Calculated properties

optB88-vdW run on In3Ga2AlAs6 (space group P2), Mg substituting for In (site 2 of 2), 1 in 6 (remark: doubtful: it includes the strain energy of another functional's geometry) finished: substitutional energy = -0.2 eV
r2SCAN meta-GGA run on lithium ytterbium sulfide (space group R-3m, no. 166), Te-on-S substitution (Te_S), 1 in 14 (remark: doubtful) finished: substitutional energy = 1.2 eV
DFT-LDA run on α-GeSe (space group Pnma), Zn substituting for Ge, 1 in 16 (remark: doubtful: it includes the strain energy of another functional's geometry) finished: substitutional energy = -0.1 eV
r2SCAN meta-GGA run on SnGe6S3Te4 (space group Cm), I substituting for S (next to 3 Ge), 1 in 6 (remark: doubtful: it includes the strain energy of another functional's geometry) finished: substitutional energy = 0.9 eV
GGA-PBEsol run on scheelite-type barium molybdate (space group I4_1/a, no. 88), Cd-on-Mo substitution (Cd_Mo), 1 in 4 finished: substitutional energy = 12.8 eV
PET-MAD-S 1.6 (machine-learned potential) run on Al9CuAgPt (space group P4mm, no. 99), Pb-on-Al substitution (Pb_Al) (site 9 of 9), 1 in 36 finished: substitutional energy = 1.5 eV
mBEEF run on AlSnO3 (space group P-31m), Ge substituting for Al, 1 in 6 (remark: doubtful: it includes the strain energy of another functional's geometry) finished: substitutional energy = 4.6 eV
DFT-LDA run on CaAs2 (space group Pnma, no. 62), Ge-on-As substitution (Ge_As) (7-fold site), 1 in 16 (remark: doubtful: it includes the strain energy of another functional's geometry) finished: substitutional energy = 0.5 eV
r²SCAN+D3(BJ)-ATM+SOC run on B2 YIn (space group Pm-3m), Zr substituting for Y, 1 in 16 finished: substitutional energy = 1.0 eV
BEEF-vdW run on Pb3Ca5 (space group P6_3/mcm, no. 193), Ag-on-Pb substitution (Ag_Pb), 1 in 12 (remark: doubtful: it includes the strain energy of another functional's geometry) finished: substitutional energy = 0.4 eV
GGA-PBEsol run on molybdenum phosphide (space group P3m1, no. 156), In-on-Mo substitution (In_Mo), 1 in 18 finished: substitutional energy = 4.4 eV
HSE06 hybrid DFT run on NbSrNO2 (space group P4mm, no. 99), Ba-on-Sr substitution (Ba_Sr), 1 in 8 finished: substitutional energy = 0.1 eV
PET-OMAD-S (machine-learned potential) run on Al3In4Sb7 (space group Cm, no. 8), Ge-on-Sb substitution (Ge_Sb) (site 5 of 7), 1 in 21 finished: substitutional energy = 0.6 eV
DFT-LDA run on zirconium diboride (space group P-3m1, no. 164), Sc-on-Zr substitution (Sc_Zr), 1 in 18 (remark: doubtful: it includes the strain energy of another functional's geometry) finished: substitutional energy = 0.2 eV
r²SCAN+rVV10+SOC run on MnNi3S4 (space group P-43m), N substituting for S, 1 in 16 finished: substitutional energy = 1.8 eV
DFT-LDA run on ZnAg2GeTe4 (space group I-42m, no. 121), Bi-on-Te substitution (Bi_Te), 1 in 16 (remark: doubtful: it includes the strain energy of another functional's geometry) finished: substitutional energy = 0.9 eV